Computed values

RhAl [#194]; MS2 (remark: doubtful); Fermi velocity averaged over the Fermi surface 4.777 10⁵ m/s
h-BN [#194], -0.8% uniaxial strain parallel to [11-20]; SCAN (remark: doubtful); reciprocal of the direction-averaged inverse hole effective mass 0.953 m0